First-principles data

4H-silicon carbide (space group P63mc), Si-on-C antisite neighboring H in an interstitial position, 4H polytype, charge -1, Cs symmetry, local vibrational mode: the 3rd highest of 3; RPBE at r2SCAN's lattice; harmonic frequency 1300 1/cm
rutile tin dioxide (space group P42/mnm), Ru substitutional on Sn; DD-RSH-CAM (remark: less sure for a partly filled d or f shell; the host's gap may be too wide); (+2/+1) double donor level above the valence band 0.88 eV; (+2/+1) double donor level below the conduction band 3.26 eV; (+1/0) donor level above the valence band 2.14 eV; (+1/0) donor level below the conduction band 2.00 eV; (0/−1) acceptor level above the valence band 3.88 eV; (0/−1) acceptor level below the conduction band 0.26 eV
gas-phase reaction TiCp(NMe2)3 → Ti(NMe2)3 + Cp; ωB97M-V//PBE0-D3(BJ) (remark: not checked against measurements; unsure, as CCSD(T) disagrees); BDE at 298 K 323.7 kJ mol⁻¹; Gibbs free energy of reaction at 298 K and 1 bar 259 kJ mol⁻¹; Gibbs free energy of reaction at 500 K and 1 bar 216 kJ mol⁻¹; Gibbs free energy of reaction at 700 K and 1 bar 175 kJ mol⁻¹
hydrogen in-diffusion at the stepped Ir(211) surface, 1.4 H atoms/nm², from the lowest-energy site within 2.15 Å below the surface to the lowest-energy site at a depth of 2.15–4.3 Å; BEEF-vdW on rescaled rev-vdW-DF2 geometries; overall activation barrier E_a (not ZPE-corrected) 0.57 eV
amorphous 2:1:1 indium-gallium-zinc oxide, In atom (bonded to 5 O and 1 H; to 6 O without the defect; 2.19 Å from the defect) at an O vacancy holding one H (charge +1; as H on metal; the missing O was bonded to 4 In; nearest metals In at 2.0 Å, In at 2.3 Å, In at 2.5 Å, In at 2.7 Å and In at 3.6 Å); HSE06 on r2SCAN geometries (remark: such values missed their lab check, which had only other elements; a learned potential made the glass); quadrupole coupling constant C_Q of ¹¹⁵In 301 MHz
bare Co(0001), Cl atom (in Cl2Si; bonded to Si, and to Co of the surface) of reacted Si2Cl6 (split into Cl3Si2 (on Co) and 3 × Cl (on Co)), coverage 1.19 per nm²; PBEsol ΔSCF on r2SCAN+rVV10 geometries (remark: not checked against measurements; other products may be lower); Cl 2p3/2 XPS chemical shift referenced to Cl bonded to Si in the free Si2Cl6 molecule after addition of the adsorbate-free surface's work function -2.39 eV
InGaZnO4 in the amorphous phase, Zn atom (bonded to 4 O; 3.27 Å from the defect) at an O vacancy (charge 0; the missing O was bonded to 1 Ga and 2 Zn; nearest metals Zn at 1.6 Å, Ga at 1.7 Å, Zn at 1.8 Å, Zn at 2.7 Å and Zn at 3.3 Å); r²SCAN (remark: not checked against measurements; a learned potential made the glass; with the core hole its sign may differ); initial-state zinc 1s core-electron binding energy minus its mean value in the film without defects -0.33 eV; ΔE_B(Zn 1s, initial state) with respect to the same site in the defect-free cell 0.06 eV
BF3/Si(100)-(2×1) with OH and H on opposite ends of each dimer and every OH on the same side of the row, molecular adsorbate, areal density 0.85 nm⁻²; rev-vdW-DF2//r2SCAN+rVV10 (remark: not checked against measurements); E_ad (negative values indicate attraction to the surface) -0.83 eV
zinc-blende gallium arsenide, N in an interstitial position, charge 0, spin 1/2, about C2v symmetry, nucleus: N with 1 As at 1.78 Å and 2 Ga at 1.91 to 1.92 Å, part of the defect, 1.78 Å from the atom with the most spin; HSE; isotropic ¹⁴N hfcc 2.72 MHz; nitrogen-14 anisotropic hyperfine parameter (A∥ − a)/2 4.10 MHz; ¹⁴N quadrupole coupling constant e²qQ/h -4.46 MHz; asymmetry parameter η 0.10; net unpaired spin inside the atomic Voronoi polyhedron 0.069 electrons; s-projected spin magnetization within the atom's PAW sphere 0.002 electrons
amorphous In-Ga-O with In:Ga = 3:1, O atom (neighbours Ga at 1.84 Å (which has 4 O), In at 2.09 Å (6 O), In at 2.13 Å (5 O); 2.52 Å from the defect) at an O vacancy holding one H (charge +1; as H on metal; the missing O was bonded to 1 In and 2 Ga; nearest metals Ga at 1.7 Å, In at 2.2 Å, Ga at 2.4 Å, Ga at 2.7 Å and Ga at 3.5 Å); HSE06 ΔSCF on r2SCAN geometries (remark: not checked against measurements; a learned potential made the glass; without the cell's charged background, about 0.2 eV higher per unit of positive charge); O 1s chemical shift in binding energy, referenced to the average of all O sites in the defect-free film -0.53 eV
Co_3 on graphene, non-reacted adsorption configuration; r2SCAN+rVV10 (remark: this method missed its lab check); energy of the heaped or upright form less the flat-lying form -0.50 eV
C-doped InP (F-43m, 6.25% of In sites substituted, 1.2×10²¹ cm⁻³), periodic array of neutral dopants, at the undoped r2SCAN+rVV10 lattice, site symmetry 3m, no spin-orbit coupling; r²SCAN (remark: not checked against measurements; another form is close in energy, and other methods may prefer it; one dopant per cell can't show mixed charge states); host-band free-carrier count per dopant 0.00